Calculated properties

Within PBE, Sn2ZnCdO6 [R3] (-2.4% biaxial strain in the (0001) plane) is found to have a unit-cell edge length a of 5.347 Å, a lattice constant c of 15.04 Å, a volumetric mass density of 6.839 g/cm^3, an average distance from each atom to its closest neighbor of 2.069 Å, a distance from zinc to the closest atom in its first coordination shell of 2.060 Å and a maximum first-shell bond length around zinc of 2.060 Å. Within PBEsol, zinc indium selenide (ZnIn2Se4) [Ama2] is found to have an effective mass of electrons of 0.09 mₑ. Within PBEsol, AlInSb2 [Pmc21] is found to have a mean atomic volume of 31.7 A^3/atom. Ta2ZrHfO8 [Pm] was studied in MACE-MPA-0 (machine-learned potential), where its Hill shear modulus equals 71.17 GPa and its Young's modulus (Voigt–Reuss–Hill average) equals 189.2 GPa. Sc4SeTe5 [Cm] was studied in rVV10, where its mh* (harmonic average over directions) equals 0.452 mₑ. Within PET-OMat-S+D3(BJ) (machine-learned potential), H4MgZnO4 [C2/m] (-0.75% uniaxial strain along [010]) (remark: without LO-TO splitting) is found to have a maximum zone-center phonon frequency (no LO-TO splitting) of 3745 cm⁻¹. beta-tin telluride (+2% biaxial strain in the (001) plane, other dimensions held) was studied in PET-OMat-S (machine-learned potential), where its strain-induced change in total energy equals 8.429 meV/atom and its direction-averaged in-plane stress σip (positive for tension) equals 1.901 GPa. Within HSE06, MnSbO3 [C2/c] (spins alternating (100) planes) is found to have a computed band gap Eg of 2.44 eV.